One He atom in amorphous WO3 (at one cell's bottleneck, centred 3.65 Å from the nearest atom of the undisturbed glass, closest contact He to O 3.64 Å) was studied in rev-vdW-DF2 on r2SCAN+rVV10 geometries (remark: not checked against measurements; a learned potential made the glass; its cells are open ones, with large voids; the top is approximate, as no saddle converged), where its overall permeation barrier along the optimal minimum-energy path (MEP) through the glass, referenced to the isolated gas species equals -0.02 eV.
Zn diffusion along the (10-11)[1-210] symmetric tilt grain boundary in hcp Ru was studied in RPBE (remark: the same calculation in r2SCAN missed its lab check), where its Ea along [1-210], with any defect formation energy included equals 3.53 eV, its Ea along [10-1-2], with any defect formation energy included equals 4.14 eV, its change in diffusion activation energy from bulk to boundary (direction of lowest activation energy) equals -0.88 eV and its activation energy in the easiest direction minus the bulk value, plus the segregation energy equals -1.35 eV.
gaseous RhCp(CO)(PF3) (name: carbonyl(cyclopentadienyl)(trifluorophosphine)rhodium) was studied in binary-encounter-Bethe (BEB) theory on G0W0 levels//ωB97X-D3(BJ) (remark: not checked against measurements), where its electron-impact TICS at 8 eV equals 0.0574 Å², its electron-impact TICS at 10 eV equals 0.693 Å², its electron-impact TICS at 12 eV equals 1.95 Å², its electron-impact TICS at 15 eV equals 4.16 Å², its electron-impact TICS at 20 eV equals 9.04 Å² and its electron-impact TICS at 30 eV equals 17.1 Å².
Within r2SCAN+rVV10, γ-InSe (R3m) with Zn on 2% of the In sites (3.4×10²⁰ cm⁻³) (bulk layered crystal, periodic array of neutral dopants, site beside 3 Se and 1 In (in its layer's lower half, along z), at the undoped r2SCAN+rVV10 lattice, site symmetry 3m) (remark: not checked against measurements; another form is close in energy, and other methods may prefer it) is found to have a lattice strain Δc/c₀ at zero stress of -0.822 %, an in-plane lattice strain (⊥ c) on relaxing the cell of 0.061 %, a linear lattice strain per unit dopant concentration of -6.86 Å3 and a calculated Eg(strained) − Eg(unstrained) for the dopant-induced lattice strain alone of -0.054 eV.